DFT results

compound & symmetry & system & functional & remark & result \\
\hline
TaFe2Al & P4/mmm & Si dopant on an Al site (Si_{Al}), 1 of 8 replaced & MACE-MPA-0 (machine-learned potential) & - & ΔE_sub -0.17 eV \\
Hf2ZrTiN4 & C2/m & (010) surface, 6.3 Å film & DFT (r2SCAN) & - & mean density of states in a window of roughly ±0.2 eV centred on E_F 0.504 states/eV per atom \\
CdHg2Zn2Te5 & Cm & neutral Hg vacancy defect (Vac_{Hg}) (site 1 of 2), 30-site supercell & DFT (PBEsol) & - & mean radial displacement of the defect's first coordination shell (positive outward) -0.310 Å; maximum displacement of a host atom from its unrelaxed position 0.346 Å \\
TiFeP & P-62m & S dopant on a P site (S_{P}) (next to 3 Fe and 6 Ti), 1 of 9 replaced & DFT (PBEsol) & - & ΔE_sub 0.34 eV \\
Ba3Sr2In4 & P-3m1 & K substituting for Sr, 1 in 8 & DFT (r2SCAN) & - & mean density of states in a window of roughly ±0.4 eV centred on E_F 0.735 states/eV per atom \\
Hf3Cu4Si4 & Immm & - & DFT (r2SCAN) & - & mean density of states in a window of roughly ±0.4 eV centred on E_F 0.365 states/eV per atom \\
VMo2S4 & P-1 & Ti dopant on a vanadium site (Ti_{V}), 1 of 4 replaced & DFT (PBEsol) & - & ΔE_sub -0.89 eV \\
Sc2AsSb & P4/mmm & Bi dopant on an As site (Bi_{As}), 1 of 8 replaced & DFT (PBEsol) & - & mean density of states in a window of roughly ±0.4 eV centred on E_F 0.199 states/eV per atom \\
Ti2Pd3Te8Se2 & P3m1 & neutral Te antisite on the Pd site (Te_{Pd}) (site 3 of 3), vs. pure elements, 45 atoms/cell & HSE06+D3(BJ) & doubtful: it includes the strain energy of another functional's geometry & energy of formation 1.28 eV \\
SrIr2CuGa4 & R-3m & (11-20) face, t_film = 10.6 Å & DFT (r2SCAN) & - & average nearest-neighbor distance 2.578 Å; z_max − z_min of the slab's atomic positions 8.659 Å; shortest interatomic contact 2.438 Å \\
Ti2TaNbC4 & Pmmm & neutral Nb vacancy defect (Vac_{Nb}), vs. pure elements, 32 atoms/cell & PET-OMat-S (machine-learned potential) & - & energy of formation 5.61 eV \\
Sc5GeTe5 & C2/m & (100) face, t_film = 18.1 Å & r2SCAN+SOC & doubtful: it includes the strain energy of another functional's geometry & surface energy 0.95 J/m2 \\